Au adatom on Cu(111)
functional: r²SCAN+rVV10
distance to the nearest Cu atom (at the easiest hop's saddle): 2.45 Å
height above the clean surface's outermost atom (at the easiest hop's saddle): 1.98 Å
Bader charge (at the easiest hop's saddle): -0.32 e
magnitude of its Hirshfeld spin moment (at the easiest hop's saddle): 0.00 μB